DFT results

Task: estimate the r²SCAN+rVV10 result for ordered In0.5Al0.5Sb0.0625As0.9375 [P2221, No. 17].
Answer: formation energy -0.46 eV/atom